DFT results

crystal  symmetry  case  theory  remark  result
monoclinic HfO2  P21/c  Sn on Hf's site, charge +1, spin 1/2, about C1 symmetry, nucleus: O with 2 Hf at 2.05 to 2.08 Å and 1 Sn at 2.10 Å, 2.71 Å from the atom with the most spin  DD-PBE0 on HSE06 geometries  -  ¹⁷O A$_{iso}$ -4.21 MHz; ¹⁷O dipolar hyperfine coupling T (A∥ = a$_{iso}$ + 2T) -7.55 MHz; nuclear quadrupole coupling constant of ¹⁷O -1.66 MHz; spin-up minus spin-down electron count in the atom's Voronoi cell 0.041 electrons
orthorhombic TiSi$_{2}$ (titanium disilicide)  Fddd  suspended (001)-oriented film, 1.7 nm in thickness,, axes a, b, c in increasing length, film of 8 atomic layers with an ordered F adsorbate layer of 5.1 atoms per nm² on top, conduction along [1$\bar{1}$0] at 300 K  PBEsol on rescaled r2SCAN geometries  not checked against measurements  width-normalised Sharvin conductance G$_{Sh}$/W 9.10 G₀/nm; ballistic conductance per unit cross-sectional area 0.415 ×10¹⁵ S/m²; conductance per unit cross section relative to bulk in the ballistic limit 0.665; conductivity ratio σ/σ$_{bulk}$ assuming equal, constant relaxation times 0.464; ballistic conductance normalised by that of the bare film for the same transport direction 0.889
an isolated pair of neutral Ne and Na atoms  -  lowest electronic state found, head-on collision, by centre-of-mass energy  scalar-relativistic MP2  not checked against measurements  closest-approach distance at 1 eV 1.766 angstrom; closest-approach distance at 3 eV 1.512 angstrom; closest-approach distance at 10 eV 1.257 angstrom; closest-approach distance at 30 eV 1.032 angstrom; closest-approach distance at 100 eV 0.747 angstrom; closest-approach distance at 300 eV 0.4979 angstrom
amorphous In-Ga oxide (In:Ga = 3:1)  -  O atom (neighbours In at 2.04 Å (which has 6 O), In at 2.06 Å (5 O), In at 2.07 Å (3 O); 3.63 Å from the defect) at an O vacancy (charge 0; the missing O was bonded to 4 In; nearest metals In at 1.8 Å, In at 2.2 Å, In at 2.3 Å, In at 2.4 Å and Ga at 3.6 Å), 1 eV broadening, energy scale calibrated to ZnO's measured peak  r2SCAN with a full core hole  such values missed their lab check; a learned potential made the glass  X-ray absorption onset E$_{onset}$ at the O K edge (0.25 Mb criterion) 531.22 eV; absorption-weighted mean photon energy ⟨E⟩ at the O K edge from 528 to 548 eV 538.46 eV; O K-edge XAS peak position (1st of 4 peaks) 533.0 eV; position of the 2nd of 4 oxygen K-edge absorption peaks 534.7 eV; O K-edge XANES peak position (peak 3 of 4) 538.3 eV; O K-edge XANES peak energy (peak 4 of 4) 543.3 eV